{"formula": "pre-reactive complex for gas-phase ligand exchange between AlH(CH3)Cl and BH3 to form AlH2Cl and BH2CH3", "case": "singlet", "xc": "ωB97X-D3(BJ)", "Al–C distance (bond broken in the reaction) [Å]": 1.93, "MBO of the Al–C bond that breaks in the reaction": 1.17, "B–H distance (bond broken in the reaction) [Å]": 1.28, "MBO of the B–H bond that breaks in the reaction": 0.53, "d(Al–H) for the bond formed by the reaction [Å]": 1.75, "Mayer bond index of the Al-H bond that the reaction creates": 0.42}
{"formula": "non-crystalline In–Ga–Zn oxide with [In]:[Ga]:[Zn] = 2:3:1", "case": "O atom (bonded to 1 Ga and 2 Zn; 2.90 Å from the defect) at interstitial H (charge -1; as a hydroxyl; nearest metals Ga at 2.3 Å, In at 2.8 Å, In at 2.8 Å, In at 2.9 Å and Ga at 2.9 Å)", "xc": "LAK on r²SCAN geometries", "remark": "such values missed their lab check; a learned potential made the glass; metals trap two of the electrons, and in HSE06 such forms are almost never as stable as charge +1; includes a lasting rearrangement of the glass", "NQCC C_Q for ¹⁷O [MHz]": 4.07}
{"formula": "tetragonal Zn2SnO4", "sg": "P4122", "case": "substitutional Ta on the Zn site, on the 4a site with 6 O neighbours at a mean 2.13 Å", "xc": "DD-RSH-CAM", "remark": "a lower state may be missing", "PL FWHM (300 K, hole capture, initial charge +2) [eV]": 0.70}
{"formula": "low-cristobalite SiO2(101) carrying 4.9 single silanol (≡Si–OH) sites per nm²", "case": "etch step (*CH2)Si(CH3)3 + HF(g) → *CH3 + SiF(CH3)3(g) (HF breaking the last Si-C back bond), 1.63 nm² cell", "xc": "r²SCAN+rVV10", "product C-H bond length (new bond) [Å]": 1.09}
{"formula": "fluorinated α-Al2O3(0001), with 10.2 F per nm²", "case": "reaction AlBr* + F* + SiBr4(g) → AlBr2* + SiFBr3(g) at a top Al atom (originally bonded to 3 F and 3 O), in a rebuilt form of the surface, 1.37 nm² cell", "xc": "HSE06-D3(BJ)//r²SCAN+rVV10", "remark": "not checked against measurements; the surface has many rebuilt forms, and lower ones may exist", "reaction energy ΔE for taking up the ligand [eV]": -0.15}
{"formula": "rhombohedral LaAlO3", "sg": "R-3c", "case": "N on O's site next to a vacancy of Al, charge +2, atom: Al with 5 O at 1.78 to 1.88 Å, 3.6 Å from the defect", "xc": "r²SCAN ΔSCF", "remark": "such values missed their lab check, which had only other elements", "change in aluminum 2p binding energy from its perfect-crystal value [eV]": 0.43, "initial-state contribution to the Al 2p core-level shift relative to the perfect crystal [eV]": 0.43, "final-state term of the Al 2p CLS (referenced to the defect-free bulk) [eV]": 0.00}
{"formula": "Pd(111) with one top-layer Pd atom replaced by H", "case": "H sits at the side of the vacancy, whose formation is included", "xc": "r²SCAN+rVV10 on rescaled rev-vdW-DF2 geometries", "remark": "the same calculation in rev-vdW-DF2 missed its lab check on pure metals", "E_subst(H_Pd) relative to ½ H2(g) and Pd(s) [eV]": 0.44, "impurity segregation energy, E(this site) − E(same site type 4.5 Å deep) [eV]": -0.46}
{"formula": "surface reaction CHCHCCO_ads → CHCHC_ads + CO_ads over Ir(100)", "xc": "harmonic transition-state theory on RPBE//rev-vdW-DF2", "200 °C forward rate constant, log10(k/s⁻¹)": 8.9, "300 °C forward rate constant, log10(k/s⁻¹)": 9.7, "400 °C forward rate constant, log10(k/s⁻¹)": 10.2, "log10 of the reverse rate coefficient in s⁻¹ per surface site at 300 °C, for unit coverages of the reacting species": 1.9}
{"formula": "perovskite (BaTiO3)_8 containing 2 Ba-site Sr and 2 Ti-site Zr", "case": "one quasi-random cell, stress-free, space group Cm, pseudocubic axes a ≤ b ≤ c", "xc": "r²SCAN+rVV10", "remark": "not checked against measurements; the cell is polar, so this may be a frozen ferroelectric's response; includes local shifts around the defects", "polarization P from ionic displacements and formal charges [μC/cm²]": 21.7}
{"formula": "the gas-phase oxidative addition Co(CH2CHCH2)(CO)2 + CH3OH → CoH(CH2CHCH2)(CH3O)(CO)2", "xc": "transition-state theory with Eckart tunneling on r²SCAN-D4//ωB97X-D3(BJ)", "remark": "the same calculation in ωB97M-V missed its lab check on rates; may be far slower at low pressure", "log10 of the high-pressure-limit rate constant (cm³ molecule⁻¹ s⁻¹) at 100 °C": -28.8, "log10 of the high-pressure-limit rate constant (cm³ molecule⁻¹ s⁻¹) at 200 °C": -25.9, "log10 of the high-pressure-limit rate constant (cm³ molecule⁻¹ s⁻¹) at 300 °C": -23.9, "log10 of the high-pressure-limit rate constant (cm³ molecule⁻¹ s⁻¹) at 400 °C": -22.5}
{"formula": "reaction Rh(Me-amd)(CO)2* → Rh(Me-amd)(CO)* + CO* on Rh(111) precovered with 10.2 H per nm²", "case": "1.57 nm² cell, Me-amd: N,N'-dimethylacetamidinate", "xc": "harmonic transition-state theory on r²SCAN+rVV10//rev-vdW-DF2", "remark": "the same calculation in rev-vdW-DF2 missed its lab check on clean surfaces' barriers; a ligand is bound by another atom than usual; the slab's lower magnetic state isn't used; may be too fast, as any rise to the separated fragments isn't counted", "200 °C forward rate constant, log10(k/s⁻¹)": 10.8, "300 °C forward rate constant, log10(k/s⁻¹)": 11.1, "400 °C forward rate constant, log10(k/s⁻¹)": 11.4}
{"formula": "MIM capacitor of t-phase (P42/nmc) ZrO2 (100) with its N-terminated TiN(111) top and bottom electrodes shorted", "case": "8 cation planes thick, clamped to the polar phase's lattice, pseudocubic indices, fourfold axis in the plane along the polar phase's long axis, rock-salt TiN strained to fit the film, abrupt single-domain model", "xc": "PBEsol on r²SCAN+rVV10 geometries", "remark": "not checked against measurements; an electrode reconstructed", "out-of-plane E-field magnitude inside the film [MV/cm]": 0.1}
{"formula": "otherwise H-capped (11-20) surface of the 4H polytype of SiC", "case": "reaction CH3* + H* → CH2* + H2(g) (elimination from an adsorbed fragment; the group's H leaves with the other site's H) at two bonded surface atoms (Si-CH3 and C-H), 1.07 nm² cell", "xc": "r²SCAN+rVV10", "remark": "the path's product lies well above the lowest", "ZPE change from reactants to separated products [eV]": -0.40}
{"formula": "LiNbO3-type LiTaO3", "case": "Pd interstitial defect, in the growth that favours it most, with chemical potentials relative to the elements of 0 eV for Pd", "xc": "r²SCAN with HSE06 band edges", "remark": "a lower state may be missing; an unsure finite-size correction; the guest may have taken a host atom's site; not checked against measurements", "formation energy at the VBM for charge state +4 [eV]": -7.82}
{"formula": "reaction Mo(C6H6)2* + O* → Mo(cyclo[CCHCHCHCHCH])(C6H6)* + OH* on Mo(110)", "xc": "harmonic transition-state theory on RPBE//rev-vdW-DF2", "remark": "an adsorbate's ring lies on the surface, and has nearly left its metal", "log10 of the reverse rate coefficient in s⁻¹ per surface site at 300 °C, for unit coverages of the reacting species": -11.2}
{"formula": "non-crystalline In–Ga–Zn oxide with [In]:[Ga]:[Zn] = 10:1:1", "case": "In atom (bonded to 6 O; to 5 O without the defect; 2.55 Å from the defect) at interstitial H (charge -1; as a hydroxyl; nearest metals In at 2.5 Å, In at 2.7 Å, In at 2.8 Å, Ga at 2.8 Å and Ga at 2.9 Å)", "xc": "DFT-r2SCAN", "remark": "such values missed their lab check, which had only other elements; a learned potential made the glass; it may ionize in a larger cell; metals trap two of the electrons, and in HSE06 such forms are almost never as stable as charge +1", "¹¹⁵In quadrupolar coupling constant C_Q [MHz]": -210, "EFG asymmetry parameter η": 0.72}
{"formula": "interstitial O near the interface of amorphous HfO2 on amorphous Al2O3", "case": "5.1 Å into the amorphous Al2O3 from interface 2, bonded to 2 O at charge +2, bonded to 3 Al at charge -2", "xc": "HISS", "remark": "one site in one model; shallow levels aren't counted; includes a wider rearrangement of the stack; the defect moves or rebonds away from this site; its depth differs with its charge", "stable charge state at the a-HfO2 VBM [e]": 2, "q(EF = E_CBM), a-HfO2 [e]": -2}
{"formula": "amorphous gallium zinc oxide with an atomic Ga:Zn ratio of 2:1", "case": "Ga atom (bonded to 5 O; 2.52 Å from the defect) at an O vacancy (charge +2; the missing O was bonded to 2 Ga and 1 Zn; nearest metals Zn at 2.4 Å, Ga at 2.5 Å, Ga at 2.8 Å, Ga at 2.9 Å and Zn at 3.3 Å)", "xc": "DFT-r2SCAN", "remark": "such values missed their lab check; a learned potential made the glass", "nuclear quadrupole coupling constant C_Q of ⁷¹Ga [MHz]": 24.5, "EFG asymmetry parameter η": 0.52}
{"formula": "alpha-Ga2O3", "sg": "R-3c", "case": "Cu interstitial defect, charge +1, no free-carrier scattering, averaged over directions", "xc": "r²SCAN + T-matrix and Boltzmann transport", "remark": "this method missed its lab check on dopants that give free carriers; the defect's scattering is probably a little low; rough, as an atom is too loosely held to be harmonic", "κL at 300 K with 1 × 10¹⁷ defects/cm³ [W m⁻¹ K⁻¹]": 16.3, "kL (300 K, defect conc. 1e18 cm⁻³) [W m⁻¹ K⁻¹]": 16.3, "kL (300 K, defect conc. 1e19 cm⁻³) [W m⁻¹ K⁻¹]": 15.9, "lattice contribution to the thermal conductivity at 300 K with 1 × 10²⁰ defects per cm³ [W m⁻¹ K⁻¹]": 13.5, "lattice thermal conductivity at 300 K for a defect concentration of 1 × 10²¹ cm⁻³ [W m⁻¹ K⁻¹]": 7.67}
{"formula": "non-crystalline In–Ga–Zn oxide with [In]:[Ga]:[Zn] = 1:1:2", "case": "O atom (bonded to 2 In and 2 Zn; 3.54 Å from the defect) at an O vacancy (charge +2; the missing O was bonded to 4 In; nearest metals In at 2.3 Å, In at 2.4 Å, In at 2.4 Å, Zn at 2.8 Å and In at 3.3 Å)", "xc": "LAK on r²SCAN geometries", "remark": "such values missed their lab check; a learned potential made the glass; includes a lasting rearrangement of the glass", "NQCC C_Q for ¹⁷O [MHz]": 1.77}
{"formula": "slab model of the orthorhombic Pca21 HfO2 (100) surface (free-standing, 4 cation layers)", "case": "polar axis c, with 2 H2O taken up on each face per 25 Å² cell", "xc": "one-shot HSE06 on r²SCAN+rVV10 orbitals and geometries", "remark": "not checked against measurements; sensitive to the arrangement of H", "shift in bulk-based ionization potential from the bare-slab value (averaged over both surfaces) [eV]": -1.71}
{"formula": "reaction NiCp(NO)* + H* → Ni(NO)* + CpH* on Al-terminated NiAl(100)", "xc": "harmonic transition-state theory on rev-vdW-DF2", "remark": "this method missed its lab check on barriers; an adsorbate's ring lies on the surface, and has nearly left its metal; only an estimate, as no saddle converged", "log10 of the forward reaction rate per site in s⁻¹ at unit coverages and 200 °C": -7.9, "log10 of the forward reaction rate per site in s⁻¹ at unit coverages and 300 °C": -4.2, "log10 of the forward reaction rate per site in s⁻¹ at unit coverages and 400 °C": -1.5}
{"formula": "HfO2/Si(001) interface with a nearby oxygen vacancy", "case": "6.5 Å into the amorphous HfO2 from interface 1, the upper (001) face of Si against HfO2", "xc": "DFT-r2SCAN", "remark": "one site in one model; one charge is only metastable; the same calculation in HSE06 missed its lab check", "Fermi energy relative to the Si VBM at which charge states +1 and 0 are equally stable [eV]": 1.14}
{"formula": "gas-phase proton-transfer reaction GeCl4 + CH3CH(CH3)OH → GeCl3OCH(CH3)2 + HCl", "xc": "ωB97X-D3(BJ)", "ΔS‡(298 K, 1 bar) relative to separated reactants on the singlet surface [J/(mol K)]": -173.0, "zero-point energy of the singlet transition state relative to the separated reactants [kJ/mol]": -5.2}